Calculated properties

the gas-phase dissociative electron attachment e⁻ + AlMe2(NHMe) → AlMe2 + NHMe⁻ / ωB97M-V//ωB97X-D3(BJ) (remark: not checked against measurements) / thermochemical threshold energy at 0 K 4.03 eV
gas-phase dissociative electron attachment e⁻ + Ni(MeCp)(OH) → Ni(MeCp) + OH⁻ / B2GP-PLYP-D3(BJ)//ωB97X-D3(BJ) (remark: not checked against measurements) / thermochemical threshold energy at 0 K 1.84 eV
electron-impact fragmentation of ClNO gas into the cation NO⁺ and the atomic anion Cl⁻ / B2GP-PLYP-D3(BJ)//ωB97X-D3(BJ) (remark: not checked against measurements) / thermochemical threshold energy at 0 K 7.30 eV
the gas-phase dissociative electron attachment e⁻ + (CF3CO)2O → CF3CO2⁻ + CF3CO, parent molecule: trifluoroacetic anhydride / ωB97M-V//ωB97X-D3(BJ) (remark: not checked against measurements) / thermochemical threshold energy at 0 K -0.52 eV
Ru(CO)⁺ + PF₃ + 2e⁻ channel in electron ionization of gas-phase Ru(CO)(PF₃) / PBE0-D3(BJ)//ωB97X-D3(BJ) (remark: not checked against measurements; a ground state's spin is unsure) / thermochemical threshold energy at 0 K 9.26 eV
Hf(SH)₃⁺ + SH + 2e⁻ channel in electron ionization of gas-phase Hf(SH)₄ / ωB97M-V//ωB97X-D3(BJ) (remark: not checked against measurements) / thermochemical threshold energy at 0 K 11.11 eV
the gas-phase dissociative electron attachment e⁻ + MoCl2(NH2) → MoCl(NH2) + Cl⁻ / B2GP-PLYP-D3(BJ)//ωB97X-D3(BJ) (remark: not checked against measurements) / thermochemical threshold energy at 0 K 0.72 eV
I⁻ production by DEA to gas-phase SnCl₂I with SnCl₂ as the neutral fragment / CCSD(T)//ωB97X-D3(BJ) (remark: not checked against measurements) / thermochemical threshold energy at 0 K -2.26 eV
gas-phase dissociative electron attachment e⁻ + As(OMe) → As⁻ + OCH3 / ωB97M-V//ωB97X-D3(BJ) (remark: not checked against measurements) / thermochemical threshold energy at 0 K 1.89 eV
gas-phase ion-pair formation e⁻ + SiH3(vinyl) → SiH3⁻ + C2H3⁺ + e⁻ / CCSD(T)//ωB97X-D3(BJ) (remark: not checked against measurements) / thermochemical threshold energy at 0 K 11.32 eV
gas-phase EI fragmentation Fe(C₆H₆) + e⁻ → [C₆H₆]⁺ + Fe + 2e⁻ / r2SCAN-D4//ωB97X-D3(BJ) (remark: not checked against measurements) / thermochemical threshold energy at 0 K 10.23 eV
gas-phase dissociative electron attachment e⁻ + NbMe4 → NbMe3 + CH3⁻ / PBE0-D3(BJ)//ωB97X-D3(BJ) (remark: not checked against measurements) / thermochemical threshold energy at 0 K 2.90 eV
gas-phase ion-pair formation e⁻ + SnCl3(OiPr) → SnCl2(OiPr)⁺ + Cl⁻ + e⁻ / PBE0-D3(BJ)//ωB97X-D3(BJ) (remark: not checked against measurements) / thermochemical threshold energy at 0 K 8.08 eV
gas-phase dissociative ionization e⁻ + HfCp2H → HfCpH + Cp⁺ + 2 e⁻ / r2SCAN-D4//ωB97X-D3(BJ) (remark: not checked against measurements; a ground state's spin is unsure; a structure keeps a stray imaginary mode) / thermochemical threshold energy at 0 K 13.02 eV
gas-phase dissociative electron attachment e⁻ + FeCpH → FeH⁻ + Cp / CCSD(T)//ωB97X-D3(BJ) (remark: not checked against measurements) / thermochemical threshold energy at 0 K 3.14 eV
ionizing collision of an electron with a free MnO(OH) molecule producing Mn(OH) + O⁺ + 2e / PBE0-D3(BJ)//ωB97X-D3(BJ) (remark: not checked against measurements) / thermochemical threshold energy at 0 K 17.91 eV
gas-phase dissociative ionization e⁻ + Hhfac → CF3C(OH)CHCO⁺ + CF3 + 2 e⁻, parent molecule: hexafluoroacetylacetone (enol) / B2GP-PLYP-D3(BJ)//ωB97X-D3(BJ) (remark: this method's mean absolute error is over its lab check's limit) / thermochemical threshold energy at 0 K 10.50 eV
gas-phase dissociative ionization e⁻ + SiH3(NHMe) → SiH3⁺ + NHMe + 2 e⁻ / PBE0-D3(BJ)//ωB97X-D3(BJ) (remark: not checked against measurements) / thermochemical threshold energy at 0 K 12.09 eV
electron-impact fragmentation of IrCl₂Br₂ gas into the cation IrCl₂Br⁺ and the atomic anion Br⁻ / ωB97M-V//ωB97X-D3(BJ) (remark: not checked against measurements; a ground state's spin is unsure) / thermochemical threshold energy at 0 K 7.95 eV
RuI(CO)₂⁺ + CO + 2e⁻ channel in electron ionization of gas-phase RuI(CO)₃ / B2GP-PLYP-D3(BJ)//ωB97X-D3(BJ) (remark: not checked against measurements) / thermochemical threshold energy at 0 K 9.72 eV
gas-phase dissociative ionization e⁻ + Si(allyl)Cl3 → SiCl3⁺ + allyl + 2 e⁻ / r2SCAN-D4//ωB97X-D3(BJ) (remark: not checked against measurements) / thermochemical threshold energy at 0 K 10.87 eV
the gas-phase ion-pair formation e⁻ + GeMe2(NH2)2 → GeMe(NH2)2⁺ + CH3⁻ + e⁻ / ωB97M-V//ωB97X-D3(BJ) (remark: not checked against measurements) / thermochemical threshold energy at 0 K 9.13 eV
gas-phase dissociative ionization e⁻ + SiMe2(vinyl) → SiMe2⁺ + C2H3 + 2 e⁻ / B2GP-PLYP-D3(BJ)//ωB97X-D3(BJ) (remark: not checked against measurements) / thermochemical threshold energy at 0 K 10.80 eV
the gas-phase dissociative electron attachment e⁻ + PBr → P + Br⁻ / ωB97M-V//ωB97X-D3(BJ) (remark: not checked against measurements) / thermochemical threshold energy at 0 K -0.48 eV
dissociative (e,2e) reaction of gas-phase IrS yielding Ir⁺ and atomic S / CCSD(T)//ωB97X-D3(BJ) (remark: not checked against measurements; a large triples correction; includes a large, rough spin-orbit shift; a ground state's spin is unsure) / thermochemical threshold energy at 0 K 12.89 eV
dissociative electron attachment to gas-phase Ga(O₂CH)₃ yielding rearranged Ga(O₂CH)₂⁻ and O₂CH / r2SCAN-D4//ωB97X-D3(BJ) (remark: not checked against measurements) / thermochemical threshold energy at 0 K 1.80 eV
the gas-phase dissociative electron attachment e⁻ + NEt → CH3CHN + H⁻, parent molecule: ethylnitrene / ωB97M-V//ωB97X-D3(BJ) (remark: not checked against measurements) / thermochemical threshold energy at 0 K 0.51 eV
Br⁻ production by DEA to gas-phase SnClBr₂ with SnClBr as the neutral fragment / ωB97M-V//ωB97X-D3(BJ) (remark: not checked against measurements) / thermochemical threshold energy at 0 K -1.91 eV
gas-phase dissociative electron attachment e⁻ + MoCl(NCMe) → Mo(NCMe)⁻ + Cl, NCMe: acetonitrile / ωB97M-V//ωB97X-D3(BJ) (remark: not checked against measurements; a ground state's spin is unsure) / thermochemical threshold energy at 0 K 3.97 eV
gas-phase dissociative ionization e⁻ + GaH(OiPr) → GaH⁺ + OiPr + 2 e⁻ / B2GP-PLYP-D3(BJ)//ωB97X-D3(BJ) (remark: not checked against measurements) / thermochemical threshold energy at 0 K 10.86 eV
gas-phase ion-pair formation e⁻ + CF3CF=CH2 → CF3CFCH⁺ (rearranged) + H⁻ + e⁻, parent molecule: 2,3,3,3-tetrafluoropropene / CCSD(T)//ωB97X-D3(BJ) (remark: not checked against measurements) / thermochemical threshold energy at 0 K 12.17 eV
the gas-phase dissociative ionization e⁻ + SnH2(NCMe) → SnH(NCMe)⁺ + H + 2 e⁻, NCMe: acetonitrile / ωB97M-V//ωB97X-D3(BJ) (remark: not checked against measurements) / thermochemical threshold energy at 0 K 8.53 eV